[rev-vdW-DF2] reaction TiCp(NH)* + H* → Ti(NH)* + CpH* on N/Ti-terminated TiN(100) (remark: this method puts whole depositions too far uphill): reaction energy relative to isolated adsorbed species, without coadsorbate interactions = 2.19 eV
[RPBE//rev-vdW-DF2] the reaction Al(CH3)2(Cp)* → Al(CH3)2* + (Cp)* on Al/Ni-terminated NiAl(110) (remark: this method puts whole depositions too far uphill): reaction energy relative to isolated adsorbed species, without coadsorbate interactions = -0.37 eV
[rev-vdW-DF2//r2SCAN+rVV10] α-cristobalite SiO2(101) surface with a single-silanol density of 4.9 nm⁻², reaction O-SiMe2(NMe2)* → O-SiHMe2* + MeN=CH2 (β-hydride elimination; following O-H* + SiMe2(NMe2)2 → O-SiMe2(NMe2)* + HNMe2; the grafted Si is bonded to one O of the surface), 1.63 nm² simulation cell (remark: not checked against measurements): ΔE_rxn (separated products) = 2.25 eV, energy of reaction to the adsorbed products (desorption not included) = 2.04 eV, ΔE_des of the gaseous product = 0.22 eV
[r2SCAN+rVV10//rev-vdW-DF2] *RhCl(CO)2 + *AlCl3 → *AlCl4 + *Rh(CO)2 on the mixed Al/Rh-terminated RhAl(110) surface (remark: this method puts whole depositions too far uphill): reaction energy relative to isolated adsorbed species, without coadsorbate interactions = -0.34 eV
[RPBE//rev-vdW-DF2] *Al(CH3)Cl → *Al(CH3) + *Cl over Rh(111) (remark: this method puts whole depositions too far uphill): reaction energy relative to isolated adsorbed species, without coadsorbate interactions = -0.05 eV
[RPBE//rev-vdW-DF2] ZnCl* + * → Zn* + Cl* on Mo(110), with * a surface site (remark: this method puts whole depositions too far uphill): reaction energy relative to isolated adsorbed species, without coadsorbate interactions = -0.52 eV
[optB88-vdW//rev-vdW-DF2] the reaction CH3C(CH)CH3* → CH3C(C)CH3* + H* on Ru(0001) (remark: not checked against measurements): reaction energy relative to isolated adsorbed species, without coadsorbate interactions = -0.50 eV
[r2SCAN+rVV10] clean (111) surface of copper, reaction HfI4 → HfI3* + I* at a full inhibitor layer of butanethiol (bound by BuSH → C4H9S* + ½ H2; 6.1 per nm²), 1.48 nm² periodic slab model (remark: not checked against measurements; a product has no bond to the surface, and might desorb; includes a rearrangement of the surface; the inhibitors move aside, over an unknown barrier): energy of the adsorbed products relative to the separated reactants = -0.15 eV
[rev-vdW-DF2] surface reaction CH3C(C)(CH2)NH2(ads) → CH3C(CH2)NH2(ads) + C(ads) on Mo/N-terminated β-Mo2N(001) (remark: not checked against measurements): reaction energy relative to isolated adsorbed species, without coadsorbate interactions = -0.51 eV
[HSE06-D3(BJ)//r2SCAN+rVV10] amorphous HfO2 with 6.7 OH per nm², reaction O-H* + Hf(NEtMe)4 → O-Hf(NEtMe)3* + HNEtMe (Hf(NEtMe)4 = tetrakis(ethylmethylamido)hafnium) at a full inhibitor layer of (dimethylamino)trimethylsilane (bound by SiMe3(NMe2) + H* → SiC3H9* + C2H7N; 2.5 per nm²), less one molecule per cell,, 1.19 nm² cell (remark: not checked against measurements; one patch of a glass that a learned potential made): energy of the adsorbed products relative to the separated reactants = -1.74 eV, ΔE_rxn (separated reactants → separated products) = -2.14 eV
[r2SCAN+rVV10] Al2O3 in non-crystalline form, reaction Al-O + H2O → Al-OH + H-O of one molecule with one Al-O bond, average of 3 typical bonds (remark: this method missed its lab check on reaction energies; a learned potential made the glass; the search is unsure in glasses with a metal; many such bonds gave no path; at some sites the attacked bond doesn't fully break; at some sites it includes a lasting rearrangement of the glass): ΔrE relative to the infinitely separated molecule and glass, negative if exoergic = 0.52 eV
[r2SCAN+rVV10//rev-vdW-DF2] *CH2C(O)CHCHCHCH → *CHCHCHCHC(CH)O + *H over Ir(211) (remark: not checked against measurements): reaction energy relative to isolated adsorbed species, without coadsorbate interactions = -0.45 eV
[r2SCAN+rVV10//rev-vdW-DF2] reaction Al(N(CH3)2)2* → Al(N(CH3)2)* + N(CH3)2* on Al-terminated γ-TiAl(110) (remark: this method puts whole depositions too far uphill; the slab's lower magnetic state isn't used): reaction energy relative to isolated adsorbed species, without coadsorbate interactions = 0.71 eV
[RPBE//rev-vdW-DF2] the reaction MoF6* + SiH3* → MoF5* + SiH3F* on Si-terminated hexagonal MoSi2(10-11) (remark: this method puts whole depositions too far uphill; the surface itself rearranges): reaction energy relative to isolated adsorbed species, without coadsorbate interactions = -0.12 eV
[rev-vdW-DF2] the reaction Ni(dmap)* → Ni* + dmap* on Ni-terminated δ-Ni2Si(100) (axes b < a < c), dmap: 1-dimethylamino-2-propoxide (remark: this method puts whole depositions too far uphill): reaction energy relative to isolated adsorbed species, without coadsorbate interactions = -0.10 eV
[r2SCAN+rVV10] β-Si3N4(0001) with 6.0 NH2 and 6.0 NH per nm², reaction N-SiH3* + NH2 → N-SiH2* + NH3 (hydrogen abstraction by a radical; following N-H* + SiH3(NiPr2) → N-SiH3* + HNiPr2; the grafted Si is bonded to one NH of the surface), 1.50 nm² cell (remark: not checked against measurements): ΔE_rxn (separated reactants → separated products) = -0.88 eV, energy of reaction with all products still adsorbed, relative to the isolated reactants = -1.09 eV, energy required to desorb the gaseous product = 0.22 eV
[r2SCAN+rVV10] H-terminated Si(100)-(2×1), one H per dimer atom, etch step F2(g) → F (on a further Si and a further Si) + F (on its neighbour Si), with the surface's Si-Si parted (the first reaction of F2 near the Ge-Si dimer bond of (*Si)2(*SiH)GeH; Ge in place of the reacting Si atom), in-plane supercell area: 1.18 nm2 (remark: not checked against measurements): product energy with respect to the separated reactants = -5.96 eV
[r2SCAN+rVV10] bare C54-phase TiSi2(001), reaction RuCpEt(CO)2 → Ru(C5H5)Et(CO)* + CO* (RuCpEt(CO)2 = dicarbonyl(cyclopentadienyl)(ethyl)ruthenium), 1.57 nm² periodic slab model (remark: not checked against measurements; other bonds change too; the slab has a lower form): energy of the adsorbed products relative to the separated reactants = -2.83 eV
[r2SCAN+rVV10//rev-vdW-DF2] the reaction Ru(tmm)(CO)3* → Ru(CO)3* + tmm* on Ru/Si-terminated CsCl-type RuSi(110), tmm: trimethylenemethane (remark: this method puts whole depositions too far uphill): reaction energy relative to isolated adsorbed species, without coadsorbate interactions = -2.06 eV
[optB88-vdW//rev-vdW-DF2] CH3C(O)CHC(CH2)O ligand detachment from Ir(CH3C(O)CHC(CH2)O)(CO)2* to give Ir(CO)2* and CH3C(O)CHC(CH2)O* on the Al/Ir termination of IrAl(110) (remark: this method puts whole depositions too far uphill): reaction energy relative to isolated adsorbed species, without coadsorbate interactions = -0.42 eV
[rev-vdW-DF2] *SiF3N(CH3)2 → *SiF2N(CH3)2 + *F on TaSi2(10-12) (Si-terminated) (remark: not checked against measurements): reaction energy relative to isolated adsorbed species, without coadsorbate interactions = -0.78 eV
[optB88-vdW//rev-vdW-DF2] elementary step Al(CH3CH(CH2)CH3)3Cl* + TiCl3* → Al(CH3CH(CH2)CH3)2Cl* + Ti(CH3CH(CH2)CH3)Cl3* on the Al termination of Al3Ti(110) (remark: this method puts whole depositions too far uphill): reaction energy relative to isolated adsorbed species, without coadsorbate interactions = -0.47 eV
[ωB97M-V//r2SCAN+rVV10] m-ZrO2(-111) hydroxylated with 4.5 bridging OH nm⁻², reaction O-H* + HfCl4 → O-HfCl3* + HCl at a full inhibitor layer of butanethiol (bound by BuSH + OH* → C4H9S* + H2O; 3.0 per nm²), less one molecule per cell,, 1.33 nm² periodic slab model (remark: not checked against measurements): ΔE_rxn (separated reactants → separated products) = -1.48 eV